Relaxed structures from a DFT study of Ta at the Σ9 (221)[1-10] symmetric tilt grain boundary in fcc Rh

They can include metastable forms and reference structures, such as a clean host or a free molecule. Learned potentials proposed many of the starting structures, and made any amorphous part.

A bicrystal and its third vector (Rh151Ta), relaxed in r2SCAN:
152
Lattice="5.3749 8.0623 0.0058 -5.3749 8.0623 0.0058 -0.0001 0.0178 24.6248" pbc="T T T"
Rh 0.669 2.045 0.545
Rh -2.017 10.104 0.545
Rh 0.67 10.104 0.545
Rh 3.36 10.108 0.545
Rh -0.673 4.207 1.098
Rh 2.013 4.206 1.101
Rh -0.673 12.264 1.108
Rh 2.016 12.268 1.101
Rh -2.016 6.54 1.68
Rh 0.67 6.54 1.685
Rh 3.358 6.544 1.674
Rh 0.671 14.606 1.68
Rh -3.362 8.723 2.367
Rh -0.673 8.723 2.367
Rh 2.016 8.723 2.361
Rh 4.702 8.726 2.369
Rh 0.669 2.916 3.012
Rh -2.02 10.974 3.013
Rh 0.674 10.974 3.013
Rh 3.359 10.978 3.012
Rh -3.362 5.166 3.605
Rh -0.673 5.166 3.605
Rh 2.016 5.166 3.61
Rh -0.673 13.226 3.583
Rh -4.706 7.389 4.244
Rh -2.018 7.389 4.247
Rh 3.36 7.389 4.244
Rh 0.672 7.389 4.253
Rh -0.673 1.563 4.904
Rh -3.35 9.639 4.889
Rh -0.673 9.631 4.912
Rh 2.004 9.639 4.883
Rh -2.021 3.826 5.518
Rh 0.674 3.826 5.523
Rh -2.012 11.892 5.521
Rh 0.666 11.892 5.521
Rh -3.367 6.047 6.15
Rh -0.673 6.047 6.156
Rh 2.02 6.047 6.156
Rh -0.673 14.119 6.158
Rh -4.709 8.263 6.8
Rh -2.018 8.261 6.79
Rh 0.672 8.261 6.79
Rh 3.362 8.263 6.795
Rh -0.673 2.466 7.395
Rh -3.372 10.501 7.397
Rh -0.673 10.524 7.401
Rh 2.026 10.501 7.391
Rh -2.022 4.705 8.056
Rh 0.676 4.705 8.062
Rh -2.009 12.778 8.057
Rh 0.663 12.778 8.057
Rh -3.365 6.929 8.694
Rh -0.673 6.928 8.703
Rh 2.019 6.929 8.7
Ta -0.673 14.975 8.784
Rh 0.668 1.126 9.293
Rh -2.021 9.185 9.292
Rh 0.675 9.185 9.292
Rh 3.36 9.189 9.293
Rh -0.673 3.378 9.928
Rh 2.023 3.386 9.944
Rh -0.673 11.43 9.937
Rh 2.006 11.448 9.944
Rh 3.355 5.527 10.645
Rh -2.012 5.55 10.639
Rh 0.666 5.55 10.644
Rh 0.674 13.59 10.651
Rh -3.366 7.907 11.2
Rh -0.673 7.901 11.187
Rh 2.02 7.907 11.206
Rh 4.702 7.897 11.228
Rh 0.67 2.015 11.771
Rh -2.019 10.063 11.767
Rh 0.673 10.063 11.767
Rh 3.359 10.077 11.771
Rh -3.358 6.065 12.867
Rh -0.673 6.061 12.863
Rh 2.012 6.065 12.873
Rh -0.673 14.102 12.878
Rh -2.016 3.898 13.41
Rh 0.67 3.898 13.416
Rh -2.018 11.95 13.42
Rh 0.673 11.95 13.42
Rh -0.673 1.573 14.006
Rh -3.362 9.621 14.009
Rh -0.673 9.624 14.003
Rh 2.016 9.621 14.003
Rh -4.707 7.44 14.681
Rh -2.017 7.442 14.686
Rh 0.672 7.442 14.691
Rh 3.361 7.44 14.681
Rh -3.361 5.186 15.328
Rh -0.673 5.188 15.327
Rh 2.015 5.186 15.334
Rh -0.673 13.245 15.337
Rh 0.672 2.94 15.929
Rh -2.017 10.998 15.929
Rh 0.671 10.998 15.929
Rh 3.357 11.003 15.929
Rh -3.362 8.777 16.576
Rh -0.673 8.776 16.567
Rh 2.016 8.777 16.57
Rh 4.702 8.779 16.569
Rh -2.016 6.534 17.22
Rh 0.671 6.534 17.226
Rh 3.359 6.534 17.22
Rh 0.671 14.597 17.226
Rh -0.673 4.273 17.834
Rh 2.015 4.272 17.84
Rh -0.673 12.334 17.841
Rh 2.014 12.335 17.84
Rh 0.671 2.056 18.473
Rh -2.017 10.117 18.473
Rh 0.671 10.117 18.473
Rh 3.358 10.118 18.473
Rh -3.361 7.9 19.099
Rh -0.673 7.9 19.099
Rh 2.015 7.9 19.105
Rh 4.702 7.899 19.099
Rh -2.017 5.637 19.712
Rh 0.671 5.637 19.717
Rh 3.358 5.637 19.712
Rh 0.671 13.699 19.718
Rh -0.673 3.396 20.371
Rh 2.014 3.396 20.378
Rh -0.673 11.459 20.375
Rh 2.015 11.458 20.378
Rh 0.671 1.173 21.017
Rh -2.017 9.236 21.016
Rh 0.671 9.236 21.016
Rh 3.358 9.235 21.017
Rh -3.36 6.983 21.602
Rh -0.673 6.984 21.602
Rh 2.015 6.983 21.608
Rh -0.673 15.047 21.609
Rh -2.016 4.735 22.251
Rh 0.671 4.735 22.257
Rh -2.015 12.797 22.257
Rh 0.669 12.797 22.257
Rh -0.673 2.551 22.935
Rh -3.361 10.613 22.947
Rh -0.673 10.614 22.943
Rh 2.015 10.613 22.941
Rh -4.703 8.276 23.525
Rh -2.017 8.275 23.518
Rh 0.672 8.275 23.518
Rh 3.358 8.276 23.519
Rh -3.359 6.115 24.072
Rh -0.673 6.116 24.073
Rh 2.013 6.115 24.078
Rh -0.673 14.177 24.078

A bicrystal and its third vector (Rh75Ta), relaxed in r2SCAN:
76
Lattice="5.3749 0 0 2.6874 8.0623 0.0097 0 0.0295 24.6458" pbc="T T T"
Rh 3.36 2.046 0.541
Rh 6.048 2.046 0.541
Rh 2.017 4.21 1.104
Rh 4.704 4.207 1.104
Rh 3.362 6.541 1.682
Rh 6.046 6.541 1.682
Rh 2.017 0.663 2.354
Rh 4.704 0.661 2.364
Rh 3.361 2.914 3.01
Rh 6.047 2.914 3.011
Rh 2.017 5.159 3.586
Rh 4.704 5.17 3.617
Rh 3.361 7.389 4.251
Rh 6.047 7.389 4.251
Rh 2.016 1.59 4.871
Rh 4.704 1.553 4.903
Rh 3.363 3.822 5.525
Rh 6.045 3.822 5.525
Rh 2.016 6.042 6.16
Rh 4.704 6.054 6.163
Rh 0.671 0.196 6.798
Rh 3.362 0.196 6.798
Rh 4.704 2.412 7.394
Rh 2.016 2.462 7.4
Rh 3.358 4.71 8.064
Rh 6.049 4.71 8.064
Rh 4.704 6.929 8.715
Ta 7.392 6.912 8.781
Rh 0.677 1.125 9.298
Rh 3.355 1.125 9.298
Rh 4.704 3.361 9.929
Rh 2.017 3.411 9.967
Rh 3.365 5.534 10.662
Rh 6.044 5.535 10.662
Rh 4.705 7.913 11.22
Rh 7.392 7.905 11.239
Rh 0.675 2.02 11.781
Rh 3.358 2.02 11.781
Rh 2.016 6.055 12.891
Rh 4.704 6.083 12.894
Rh 3.363 3.901 13.438
Rh 6.045 3.901 13.438
Rh 2.016 1.574 14.018
Rh 4.704 1.585 14.031
Rh 3.358 7.454 14.706
Rh 6.05 7.454 14.706
Rh 2.017 5.196 15.352
Rh 4.704 5.201 15.352
Rh 3.36 2.953 15.952
Rh 6.048 2.953 15.952
Rh 2.017 0.731 16.586
Rh 4.704 0.729 16.585
Rh 3.361 6.551 17.243
Rh 6.048 6.551 17.243
Rh 2.017 4.29 17.86
Rh 4.704 4.291 17.861
Rh 3.36 2.073 18.491
Rh 6.048 2.073 18.491
Rh 4.704 7.917 19.123
Rh 7.392 7.917 19.122
Rh 3.36 5.656 19.738
Rh 6.048 5.656 19.738
Rh 2.017 3.417 20.398
Rh 4.704 3.417 20.397
Rh 0.673 1.194 21.033
Rh 3.36 1.194 21.033
Rh 4.704 7.007 21.629
Rh 7.392 7.007 21.627
Rh 3.361 4.759 22.279
Rh 6.047 4.759 22.279
Rh 2.017 2.571 22.957
Rh 4.704 2.572 22.96
Rh 0.672 0.239 23.537
Rh 3.361 0.239 23.537
Rh 4.704 6.141 24.097
Rh 7.392 6.14 24.098
